r2SCAN+rVV10 run on tetrakis(dimethylamido)hafnium(IV) on the bare (111) face of platinum, molecularly adsorbed at 0.94 per nm² finished: shortest bond from adsorbate Hf to surface Pt = 2.80 Å, shortest bond from adsorbate N to surface Pt = 2.09 Å, largest change in Hf-N bond length on adsorption = 0.311 Å, largest change in C-N bond length on adsorption = 0.025 Å, largest change in C-H bond length on adsorption = -0.011 Å